Relaxed structures from a DFT study of interstitial B in Ga3AlP4 (P-43m)

They can include metastable forms and reference structures, such as a clean host or a free molecule. Learned potentials proposed many of the starting structures, and made any amorphous part.

A periodic cell (Al6BGa18P24, charge -1), relaxed in HSE06:
49
Lattice="-5.4595 -5.4595 5.4595 -5.4595 5.4595 5.4595 -5.4595 0 -10.9189" pbc="T T T"
P -6.879 1.199 -6.823
Ga -8.098 2.793 -5.583
Ga -8.244 -2.669 -5.465
Al -5.431 -0.06 -5.455
Al -10.859 -0.009 -5.39
P -9.481 -4.234 -4.204
P -9.445 1.491 -4.214
P -6.813 -1.379 -4.061
P -4.04 1.285 -4.095
P -12.246 4.069 -4.123
P -12.142 -1.459 -4.026
Ga -13.526 -0.007 -2.756
Ga -7.987 0.254 -2.815
Ga -10.862 2.721 -2.751
Ga -10.84 -3.071 -2.695
Ga -2.685 -0.039 -2.723
P -9.989 -0.414 -1.927
B -9.551 -2.112 -1.427
P -6.667 1.467 -1.354
P -9.489 4.092 -1.392
P -4.048 -1.375 -1.341
P -12.322 1.48 -1.344
Ga -8.196 -2.83 -0.092
Al -5.421 -0.018 -0.005
Ga -8.125 2.749 -0.011
Al -10.905 0.226 0.065
P -12.143 -1.374 1.292
P -6.822 -1.41 1.291
P -4.044 1.336 1.329
P -9.462 1.432 1.427
P -6.752 4.087 1.367
Ga -5.462 -2.765 2.676
Ga -10.761 -2.702 2.697
Ga -13.544 -0.054 2.672
Ga -2.758 -0.086 2.701
Ga -8.092 -0.015 2.72
Ga -5.395 2.685 2.701
Ga -10.884 2.735 2.777
P -6.781 -4.13 4.078
P -9.424 -1.377 4.102
P -4.161 -1.374 4.068
P -12.189 1.279 4.085
P -6.745 1.339 4.107
Ga -8.142 2.698 5.44
Al -5.415 5.386 5.388
Ga -8.078 -2.738 5.486
Al -10.821 -0.041 5.452
P -9.481 1.342 6.813
P -9.495 -1.36 9.451

A periodic cell (Al6BGa18P24, charge -2, net moment 1 μB), relaxed in HSE06:
49
Lattice="-5.4595 -5.4595 5.4595 -5.4595 5.4595 5.4595 -5.4595 0 -10.9189" pbc="T T T"
P -6.787 -1.356 -9.491
Ga -8.178 -0.016 -8.112
P -6.795 1.372 -6.788
P -9.573 -1.323 -6.694
Ga -8.207 2.738 -5.471
Al -5.453 -0.01 -5.436
Ga -8.194 -2.645 -5.306
Al -10.978 -0.028 -5.253
P -4.063 1.32 -4.092
P -9.566 -4.057 -4
P -6.789 -1.315 -3.977
P -9.515 1.396 -4.037
B -11.984 -1.057 -3.573
Ga -5.567 2.685 -2.867
Ga -2.674 -0.092 -2.777
Ga -10.966 -2.58 -2.699
Ga -10.871 2.749 -2.66
Ga -8.212 0.003 -2.639
Ga -13.359 0.08 -2.551
P -14.947 -1.307 -1.374
P -4.036 -1.374 -1.319
P -6.793 1.345 -1.345
P -9.497 4.12 -1.324
P -9.491 -1.405 -1.246
P -12.203 1.542 -1.138
Al -5.445 -0.038 0.041
Ga -8.143 2.712 0.013
Ga -8.107 -2.764 0.062
Al -16.31 -0.023 0.055
Al -10.845 0.033 0.055
P -12.323 -1.322 1.304
P -6.738 4.075 1.305
P -6.777 -1.386 1.437
P -4.092 1.303 1.388
P -9.477 1.367 1.438
Ga -5.401 2.773 2.737
Ga -5.365 -2.72 2.779
Ga -13.601 0.041 2.77
Ga -8.126 -0.031 2.832
Ga -10.872 2.725 2.785
P -9.676 -1.491 3.913
P -6.727 -4.241 4.007
P -6.717 1.387 4.129
P -12.172 1.328 4.17
Ga -8.36 -3.058 5.13
Al -10.691 -0.058 5.5
Ga -8.121 2.703 5.506
P -7.685 -1.089 5.923
P -9.432 1.353 6.939

A periodic cell (Al6BGa18P24, charge -3), relaxed in HSE06:
49
Lattice="-5.4595 -5.4595 5.4595 -5.4595 5.4595 5.4595 -5.4595 0 -10.9189" pbc="T T T"
P -6.772 -1.335 -9.489
Ga -8.199 -0.034 -8.096
P -6.801 1.375 -6.804
P -9.601 -1.285 -6.644
Al -5.453 -0.022 -5.463
Ga -8.194 2.771 -5.491
Ga -8.199 -2.641 -5.307
Al -11.017 -0.007 -5.159
P -4.054 1.299 -4.136
P -9.479 1.439 -4.053
P -9.565 -4.035 -3.98
P -6.776 -1.322 -3.982
B -12.06 -0.987 -3.653
Ga -5.607 2.643 -2.951
Ga -11.056 -2.519 -2.763
Ga -2.64 -0.083 -2.793
Ga -8.211 0.012 -2.662
Ga -10.85 2.759 -2.67
Ga -13.364 0.109 -2.537
P -14.962 -1.3 -1.384
P -6.792 1.339 -1.358
P -9.506 -1.408 -1.294
P -4.02 -1.372 -1.345
P -9.471 4.126 -1.337
P -12.179 1.556 -1.133
Ga -8.087 -2.802 -0.006
Al -5.45 -0.067 0.023
Ga -8.108 2.733 0.015
Al -16.295 -0.006 0.061
Al -10.812 0.048 0.051
P -12.327 -1.284 1.277
P -6.681 4.075 1.31
P -6.8 -1.402 1.403
P -4.134 1.251 1.406
P -9.448 1.381 1.433
Ga -5.404 -2.662 2.828
Ga -8.135 -0.071 2.833
Ga -13.554 0.085 2.799
Ga -10.878 2.692 2.801
Ga -5.422 2.737 2.771
P -9.702 -1.558 3.79
P -6.747 -4.212 4.046
P -12.061 1.251 4.239
P -6.752 1.349 4.165
Ga -8.46 -3.083 5.119
Ga -8.123 2.728 5.524
Al -10.319 -0.255 5.672
P -7.944 -1.108 5.948
P -9.428 1.465 7.024

A periodic cell (Al6BGa18P24, charge +3), relaxed in DD-RSH-CAM:
49
Lattice="-5.4595 -5.4595 5.4595 -5.4595 5.4595 5.4595 -5.4595 0 -10.9189" pbc="T T T"
P -6.838 1.325 -6.852
Al -5.392 0.003 -5.573
Ga -8.455 -2.709 -5.537
Ga -8.182 2.695 -5.504
P -6.7 -1.555 -4.267
P -9.564 1.315 -4.17
P -9.604 -4.129 -4.132
P -4.113 1.32 -4.125
Ga -10.971 -2.776 -2.774
Ga -2.711 -0.002 -2.78
Ga -5.465 2.699 -2.791
Ga -10.818 2.792 -2.809
Ga -8.274 0.035 -2.707
Ga -5.43 -2.703 -2.523
P -9.527 -1.463 -1.452
P -9.469 4.168 -1.488
P -6.8 1.316 -1.422
P -4.04 -1.307 -1.334
P -12.171 1.49 -1.234
Al -10.897 -0.179 -0.073
Ga -8.144 2.788 -0.143
Ga -8.209 -2.783 -0.01
Al -5.454 0.013 -0.006
Al -0.045 -0.012 -0.038
B -11.333 2.316 0.337
P -9.75 1.505 1.184
P -12.281 -1.406 1.31
P -6.858 -1.359 1.287
P -4.092 1.37 1.326
P -6.833 4.062 1.328
Ga -13.576 0.049 2.62
Ga -5.52 -2.729 2.698
Ga -2.72 0.003 2.664
Ga -5.453 2.719 2.678
Ga -8.119 -0.14 2.814
P -4.17 -1.297 3.993
P -6.86 1.394 4.035
P -6.843 -4.098 4.066
P -9.623 -1.379 4.071
P -12.281 1.335 4.103
P -4.123 4.07 4.114
Ga -8.204 -2.731 5.419
Al -5.518 0.01 5.402
Al -10.929 -0.016 5.467
Ga -8.188 2.717 5.454
P -6.82 -1.357 6.795
P -9.576 1.387 6.814
P -6.818 4.069 6.799
Ga -8.337 -0.133 8.073

A periodic cell (Al6BGa18P24, charge +2, net moment 1 μB), relaxed in DD-RSH-CAM with forces of up to 0.11 eV/Å left:
49
Lattice="-5.4595 -5.4595 5.4595 -5.4595 5.4595 5.4595 -5.4595 0 -10.9189" pbc="T T T"
P -6.785 -1.351 -9.513
Ga -8.174 -0.028 -8.14
P -6.811 1.356 -6.819
Al -5.461 -0.004 -5.47
Ga -8.169 2.708 -5.465
Ga -8.187 -2.753 -5.439
Al -10.896 5.454 -5.431
P -9.619 1.351 -4.172
P -9.547 -4.102 -4.082
P -12.276 -1.385 -4.1
P -6.847 -1.333 -4.118
P -4.096 1.329 -4.1
Ga -8.272 -0.018 -2.773
Ga -10.908 -2.741 -2.72
Ga -5.533 -2.594 -2.656
Ga -13.545 -0.018 -2.668
Ga -2.721 0.014 -2.719
Ga -5.539 2.595 -2.74
Ga -10.906 2.693 -2.721
P -6.921 1.303 -1.351
P -9.569 4.109 -1.386
P -9.543 -1.382 -1.34
P -14.97 -1.334 -1.325
P -4.114 -1.29 -1.325
P -12.195 1.35 -1.271
Ga -8.201 -2.85 -0.078
Ga -8.116 2.854 -0.063
Al -5.485 0.057 0.02
Al -10.852 -0.055 0.08
P -6.674 -1.594 1.238
P -6.786 4.175 1.344
P -12.261 -1.4 1.387
P -4.115 1.315 1.443
P -9.475 1.538 1.458
Ga -8.187 -0.848 2.737
Ga -13.644 -0.026 2.698
B -8.18 1.223 2.745
Ga -5.367 2.869 2.672
Ga -5.36 -2.859 2.759
P -12.242 1.315 4.036
P -6.878 1.54 4.023
P -6.799 -4.131 4.118
P -4.097 -1.398 4.097
P -9.688 -1.6 4.243
Al -5.508 -0.054 5.401
Al -10.872 0.057 5.46
Ga -8.239 2.853 5.541
Ga -8.155 -2.852 5.554
P -9.438 1.306 6.831

A periodic cell (Al6BGa18P24, charge +1), relaxed in DD-RSH-CAM:
49
Lattice="-5.4595 -5.4595 5.4595 -5.4595 5.4595 5.4595 -5.4595 0 -10.9189" pbc="T T T"
P -6.823 -1.32 -9.552
P -6.836 1.375 -6.794
Al -5.479 -0.094 -5.551
Ga -8.21 -2.699 -5.483
Ga -8.085 2.765 -5.335
P -3.965 1.106 -4.229
P -9.617 -4.015 -4.12
P -6.845 -1.354 -4.11
P -9.54 1.361 -4.094
Ga -11.045 -2.709 -2.774
Ga -10.916 2.743 -2.784
Ga -5.476 -2.678 -2.721
Ga -8.313 -0.12 -2.736
Ga -2.63 -0.112 -2.716
Ga -5.479 1.865 -2.707
P -12.3 1.426 -1.407
P -9.523 4.088 -1.446
P -6.873 -3.973 -1.319
P -9.709 -1.383 -1.342
P -4.094 -1.355 -1.343
P -14.937 -1.338 -1.273
P -6.988 1.085 -1.203
Ga -8.266 -2.642 0.041
Al -10.896 0.172 -0.041
Ga -8.139 2.812 -0.029
Al -5.461 -0.105 0.106
P -4.11 1.376 1.34
P -9.536 1.494 1.336
P -6.699 4.079 1.349
P -6.875 -1.376 1.463
P -12.209 -1.087 1.459
B -10.932 -1.621 2.737
Ga -2.743 0.031 2.731
Ga -8.131 0.193 2.692
Ga -5.478 -2.72 2.794
Ga -13.724 0.186 2.772
Ga -5.357 2.755 2.779
P -9.646 -1.084 3.999
P -6.857 -4.096 4.105
P -4.115 -1.321 4.103
P -6.781 1.447 4.128
Ga -8.318 -2.694 5.341
Al -5.47 -5.436 5.467
Al -5.47 0.025 5.459
Al -10.963 0.167 5.508
Ga -8.188 2.762 5.49
P -6.922 -1.338 6.738
P -9.556 1.424 6.87
Ga -8.199 0.016 8.192

A periodic cell (Al6BGa18P24, net moment 1 μB), relaxed in DD-RSH-CAM:
49
Lattice="-5.4595 -5.4595 5.4595 -5.4595 5.4595 5.4595 -5.4595 0 -10.9189" pbc="T T T"
P -6.823 -1.312 -9.554
P -6.838 1.38 -6.783
Al -5.477 -0.112 -5.552
Ga -8.214 -2.702 -5.49
Ga -8.071 2.794 -5.315
P -3.976 1.076 -4.228
P -9.632 -4 -4.121
P -6.847 -1.369 -4.108
P -9.528 1.362 -4.087
Ga -11.057 -2.702 -2.774
Ga -10.913 2.746 -2.787
Ga -5.47 -2.702 -2.724
Ga -8.309 -0.137 -2.725
Ga -2.635 -0.132 -2.729
Ga -5.477 1.918 -2.719
P -12.288 1.432 -1.409
P -9.521 4.08 -1.447
P -6.881 -3.984 -1.323
P -9.714 -1.393 -1.338
P -4.092 -1.366 -1.341
P -14.932 -1.324 -1.27
P -6.973 1.064 -1.217
Al -10.906 0.149 -0.025
Ga -8.12 2.795 -0.045
Ga -8.28 -2.661 0.053
Al -5.466 -0.116 0.105
P -4.103 1.379 1.329
P -9.519 1.475 1.334
P -6.69 4.066 1.348
P -6.881 -1.38 1.462
P -12.212 -1.069 1.463
B -10.938 -1.589 2.744
Ga -2.741 0.043 2.733
Ga -13.727 0.166 2.745
Ga -8.133 0.167 2.725
Ga -5.489 -2.717 2.798
Ga -5.342 2.758 2.781
P -9.648 -1.068 4.006
P -6.875 -4.098 4.1
P -4.119 -1.313 4.101
P -6.766 1.46 4.128
Ga -8.329 -2.662 5.323
Al -5.476 -5.419 5.463
Al -5.464 0.041 5.464
Al -10.955 0.148 5.496
Ga -8.186 2.756 5.496
P -6.925 -1.321 6.739
P -9.571 1.433 6.877
Ga -8.201 0.04 8.193

A periodic cell (Al6BGa18P24, charge -1), relaxed in DD-RSH-CAM:
49
Lattice="-5.4595 -5.4595 5.4595 -5.4595 5.4595 5.4595 -5.4595 0 -10.9189" pbc="T T T"
P -6.875 1.198 -6.819
Ga -8.098 2.796 -5.584
Ga -8.249 -2.665 -5.466
Al -5.431 -0.061 -5.453
Al -10.862 -0.008 -5.39
P -9.483 -4.241 -4.212
P -9.447 1.486 -4.217
P -6.81 -1.381 -4.063
P -4.043 1.283 -4.1
P -12.241 4.07 -4.124
P -12.139 -1.456 -4.027
Ga -13.522 -0.006 -2.755
Ga -7.988 0.248 -2.814
Ga -10.839 -3.069 -2.703
Ga -5.425 -2.724 -2.678
Ga -2.686 -0.041 -2.725
Ga -10.86 2.717 -2.749
P -10.004 -0.41 -1.927
B -9.549 -2.108 -1.43
P -9.492 4.095 -1.39
P -4.05 -1.371 -1.336
P -12.322 1.48 -1.338
P -6.665 1.463 -1.349
Ga -8.192 -2.827 -0.091
Al -5.42 -0.017 -0.003
Ga -8.128 2.748 -0.012
Al -10.905 0.23 0.07
P -12.139 -1.372 1.289
P -6.819 -1.405 1.289
P -4.044 1.334 1.325
P -9.462 1.432 1.43
P -6.75 4.087 1.362
Ga -5.462 -2.765 2.675
Ga -10.762 -2.702 2.697
Ga -13.544 -0.053 2.672
Ga -2.756 -0.086 2.7
Ga -8.091 -0.016 2.723
Ga -5.396 2.683 2.699
P -6.779 -4.134 4.078
P -9.426 -1.377 4.106
P -4.167 -1.368 4.068
P -12.185 1.274 4.09
P -6.744 1.338 4.111
Ga -8.142 2.698 5.442
Al -5.417 5.383 5.384
Ga -8.075 -2.738 5.486
Al -10.819 -0.043 5.454
P -9.482 1.339 6.813
P -9.498 -1.358 9.448

A periodic cell (Al6BGa18P24, charge -2, net moment 1 μB), relaxed in DD-RSH-CAM:
49
Lattice="-5.4595 -5.4595 5.4595 -5.4595 5.4595 5.4595 -5.4595 0 -10.9189" pbc="T T T"
P -6.786 -1.355 -9.493
Ga -8.178 -0.017 -8.111
P -6.79 1.369 -6.786
P -9.574 -1.322 -6.691
Ga -8.208 2.737 -5.473
Al -5.452 -0.009 -5.435
Al -10.849 5.432 -5.402
Ga -8.195 -2.645 -5.303
Al -10.976 -0.027 -5.259
P -4.065 1.319 -4.091
P -9.571 -4.063 -4.002
P -6.787 -1.31 -3.978
P -9.519 1.392 -4.04
B -11.983 -1.055 -3.58
Ga -5.572 2.683 -2.869
Ga -2.673 -0.093 -2.775
Ga -10.967 -2.582 -2.702
Ga -10.871 2.749 -2.66
Ga -8.215 0.001 -2.636
Ga -13.36 0.08 -2.554
P -14.949 -1.302 -1.374
P -4.04 -1.371 -1.315
P -6.79 1.34 -1.341
P -9.499 4.123 -1.322
P -9.497 -1.407 -1.242
P -12.201 1.539 -1.135
Al -5.444 -0.039 0.043
Ga -8.144 2.71 0.013
Ga -8.105 -2.765 0.063
Al -10.843 0.034 0.056
P -12.323 -1.317 1.298
P -6.737 4.079 1.3
P -6.777 -1.382 1.436
P -4.093 1.302 1.389
P -9.476 1.362 1.44
Ga -5.4 2.778 2.735
Ga -5.365 -2.718 2.778
Ga -13.6 0.042 2.77
Ga -8.125 -0.032 2.839
Ga -10.871 2.725 2.784
P -9.682 -1.487 3.918
P -6.717 -4.246 4.011
P -6.711 1.389 4.13
P -12.168 1.325 4.173
Ga -8.359 -3.061 5.128
Al -10.693 -0.056 5.501
Ga -8.122 2.703 5.505
P -7.683 -1.077 5.914
P -9.435 1.35 6.936

A periodic cell (Al6BGa18P24, charge -3), relaxed in DD-RSH-CAM:
49
Lattice="-5.4595 -5.4595 5.4595 -5.4595 5.4595 5.4595 -5.4595 0 -10.9189" pbc="T T T"
P -6.769 -1.333 -9.493
Ga -8.197 -0.036 -8.095
P -6.795 1.371 -6.803
P -9.604 -1.28 -6.64
Al -5.452 -0.024 -5.462
Ga -8.193 2.772 -5.495
Ga -8.201 -2.642 -5.306
Al -11.015 -0.003 -5.163
P -4.056 1.296 -4.136
P -9.48 1.436 -4.057
P -9.567 -4.04 -3.978
P -6.773 -1.32 -3.983
B -12.06 -0.986 -3.661
Ga -5.617 2.639 -2.957
Ga -11.058 -2.523 -2.766
Ga -2.638 -0.083 -2.791
Ga -8.214 0.01 -2.661
Ga -10.851 2.757 -2.672
Ga -13.367 0.11 -2.541
P -14.964 -1.294 -1.385
P -6.79 1.334 -1.352
P -9.511 -1.411 -1.292
P -4.023 -1.368 -1.341
P -9.474 4.127 -1.335
P -12.175 1.552 -1.129
Ga -8.086 -2.805 -0.006
Al -5.45 -0.068 0.026
Ga -8.108 2.732 0.017
Al -16.292 -0.008 0.064
Al -10.808 0.048 0.052
P -12.328 -1.276 1.27
P -6.677 4.083 1.303
P -6.801 -1.398 1.402
P -4.136 1.25 1.409
P -9.446 1.375 1.435
Ga -5.406 -2.658 2.831
Ga -8.133 -0.073 2.844
Ga -13.551 0.086 2.804
Ga -10.878 2.691 2.802
Ga -5.422 2.744 2.769
P -9.714 -1.557 3.79
P -6.74 -4.216 4.053
P -12.052 1.245 4.248
P -6.745 1.351 4.166
Ga -8.466 -3.086 5.117
Ga -8.123 2.729 5.523
Al -10.321 -0.251 5.668
P -7.94 -1.099 5.939
P -9.433 1.464 7.022

A periodic cell (Al6BGa18P24, net moment 1 μB), relaxed in HSE06 with forces of up to 0.11 eV/Å left:
49
Lattice="-5.4595 -5.4595 5.4595 -5.4595 5.4595 5.4595 -5.4595 0 -10.9189" pbc="T T T"
P -6.971 1.07 -6.686
Ga -8.124 2.789 -5.503
Ga -8.277 -2.667 -5.408
Al -5.465 -0.113 -5.358
P -9.436 -4.378 -4.219
P -9.519 1.472 -4.121
P -6.884 -1.38 -4.001
P -12.218 -1.071 -3.993
Ga -10.936 -3.536 -2.719
Ga -5.49 -2.715 -2.667
B -10.938 -1.589 -2.716
Ga -2.741 0.041 -2.726
Ga -8.132 0.166 -2.733
Ga -10.929 2.757 -2.724
P -9.642 -1.07 -1.457
P -6.875 -4.094 -1.364
P -4.118 -1.318 -1.361
P -12.341 1.473 -1.328
P -6.768 1.462 -1.334
P -9.548 4.091 -1.344
Ga -8.325 -2.661 -0.132
Al -5.464 0.041 0.005
Al -10.953 0.144 0.035
Ga -8.185 2.757 0.036
P -9.56 -4.078 1.333
P -12.158 -1.395 1.349
P -6.923 -1.324 1.288
P -1.391 -1.372 1.354
P -9.569 1.435 1.418
P -4.068 1.367 1.377
P -6.824 4.144 1.368
Ga -5.592 -2.703 2.689
Ga -13.555 -0.129 2.731
Ga -2.848 -0.134 2.734
Ga -8.201 0.041 2.734
Ga -5.453 2.748 2.678
Ga -10.807 -2.702 2.777
P -6.841 -4.077 4.131
P -4.245 -1.394 4.119
P -6.832 1.433 4.05
P -9.475 -1.326 4.181
Al -5.448 0.145 5.435
Ga -8.214 2.757 5.43
Al -5.477 5.351 5.371
Al -10.936 0.04 5.462
Ga -8.075 -2.664 5.601
P -9.629 1.461 6.801
Ga -8.269 0.165 8.203
P -9.518 -1.379 9.475

A periodic cell (Al6BGa18P24, charge +2, atomic moments summing to 0.6 μB), relaxed in r2SCAN:
49
Lattice="-5.4595 -5.4595 5.4595 -5.4595 5.4595 5.4595 -5.4595 0 -10.9189" pbc="T T T"
P -6.845 1.337 -6.83
Ga -8.191 -2.714 -6.297
Al -5.521 -0.055 -5.462
Ga -8.159 2.756 -5.481
B -8.181 -2.723 -4.246
P -9.493 1.349 -4.151
P -12.188 4.166 -4.159
P -4.156 1.312 -4.087
P -9.461 -4.02 -3.927
P -6.896 -1.442 -3.887
Ga -10.819 2.773 -2.851
Ga -2.721 -0.007 -2.745
Ga -10.98 -2.655 -2.628
Ga -8.26 0.076 -2.602
P -12.14 1.268 -1.586
P -14.957 -1.345 -1.399
P -6.818 -4.103 -1.27
P -9.6 -1.329 -1.291
P -4.054 -1.332 -1.329
P -6.814 1.399 -1.34
P -9.577 4.064 -1.33
Al -16.288 0.076 -0.082
Ga -8.252 -2.752 0.023
Al -5.462 0.012 -0.001
Ga -8.174 2.738 0.037
Al -10.934 0.041 0.075
P -6.878 -1.347 1.309
P -4.089 1.425 1.301
P -12.306 -1.346 1.379
P -9.555 1.401 1.398
P -6.809 4.1 1.375
Ga -5.524 -2.751 2.581
Ga -2.688 0.085 2.579
Ga -10.926 -2.723 2.719
Ga -8.184 0.009 2.727
Ga -5.437 2.745 2.72
Ga -13.574 -0.06 2.873
Ga -10.842 2.664 2.888
P -4.206 -1.23 3.828
P -6.794 -4.078 4.042
P -9.553 -1.356 4.059
P -6.79 1.372 4.072
Ga -8.181 -2.727 5.375
Al -5.448 0.008 5.444
Ga -8.12 2.754 5.435
Al -10.883 -0.025 5.478
P -6.789 -1.42 6.753
P -9.507 1.382 6.774
Ga -8.178 -0.061 8.059

A periodic cell (Al6BGa18P24, charge +2, atomic moments summing to 0.6 μB), relaxed in r2SCAN:
49
Lattice="-5.4595 -5.4595 5.4595 -5.4595 5.4595 5.4595 -5.4595 0 -10.9189" pbc="T T T"
Ga -8.195 -0.014 -8.172
P -6.866 1.381 -6.79
Ga -8.325 2.705 -5.516
Ga -8.203 -2.709 -5.448
Al -5.533 0.072 -5.372
Al -10.902 5.446 -5.431
P -9.612 -4.034 -4.086
P -12.27 -1.333 -4.065
P -9.613 1.383 -4.059
P -6.859 -1.344 -4.045
Ga -10.971 -2.731 -2.696
Ga -5.477 -2.701 -2.705
Ga -8.33 -0.067 -2.729
Ga -2.586 -0.061 -2.671
Ga -6.3 2.744 -2.719
Ga -10.974 2.758 -2.691
P -4.066 -1.352 -1.391
P -9.613 -1.412 -1.307
P -12.311 1.37 -1.338
P -9.632 4.155 -1.292
P -7.054 1.253 -1.229
Ga -8.071 -2.651 -0.041
Al -10.943 0.009 0.018
Al -5.38 0.033 -0.022
Ga -8.327 2.766 0.078
P -6.727 -1.331 1.335
P -12.55 -1.228 1.269
P -6.805 4.058 1.315
P -1.381 -1.355 1.371
P -9.611 1.351 1.422
P -4.06 1.386 1.363
P -9.389 -4.017 1.461
Ga -8.056 0.079 2.65
Ga -5.411 -2.752 2.697
B -9.71 -2.719 2.738
Ga -5.444 2.732 2.705
Ga -13.797 0.094 2.783
P -9.355 -1.431 4.016
P -6.74 -4.104 4.099
P -4.104 -1.369 4.093
P -12.283 1.349 4.077
P -6.792 1.396 4.096
Al -10.925 -0.047 5.396
Ga -8.049 -2.796 5.524
Al -5.463 0.002 5.46
Ga -8.183 2.735 5.454
P -9.543 1.32 6.76
Ga -8.2 0.012 8.19
P -9.595 -1.342 9.518

A periodic cell (Al6BGa18P24, atomic moments summing to 0.4 μB), relaxed in r2SCAN with forces of up to 0.24 eV/Å left:
49
Lattice="-5.4595 -5.4595 5.4595 -5.4595 5.4595 5.4595 -5.4595 0 -10.9189" pbc="T T T"
P -6.974 1.071 -6.691
Ga -8.129 2.783 -5.504
Ga -8.272 -2.677 -5.407
Al -5.462 -0.105 -5.363
P -9.436 -4.376 -4.211
P -9.522 1.466 -4.119
P -6.884 -1.373 -4.01
P -12.217 -1.076 -3.992
Ga -10.938 -3.539 -2.717
Ga -5.495 -2.713 -2.676
B -10.939 -1.587 -2.715
Ga -2.739 0.037 -2.727
Ga -8.132 0.162 -2.732
Ga -10.931 2.753 -2.725
P -9.643 -1.076 -1.458
P -6.869 -4.091 -1.365
P -4.125 -1.318 -1.368
P -12.337 1.465 -1.331
P -6.77 1.46 -1.338
P -9.55 4.081 -1.341
Ga -8.32 -2.661 -0.125
Al -5.466 0.039 0.004
Al -10.951 0.14 0.039
Ga -8.177 2.758 0.039
P -9.56 -4.077 1.341
P -12.177 -1.387 1.349
P -6.916 -1.326 1.301
P -1.393 -1.377 1.351
P -9.568 1.439 1.416
P -4.067 1.368 1.372
P -6.814 4.138 1.376
Ga -5.583 -2.701 2.699
Ga -13.561 -0.125 2.741
Ga -2.846 -0.131 2.727
Ga -8.197 0.048 2.734
Ga -5.44 2.746 2.683
Ga -10.819 -2.699 2.77
P -6.842 -4.078 4.127
P -4.23 -1.388 4.123
P -6.83 1.442 4.052
P -9.482 -1.325 4.166
Al -5.451 0.143 5.432
Ga -8.223 2.76 5.427
Al -5.478 5.356 5.376
Al -10.934 0.038 5.464
Ga -8.079 -2.659 5.591
P -9.631 1.462 6.804
Ga -8.27 0.164 8.2
P -9.516 -1.372 9.481
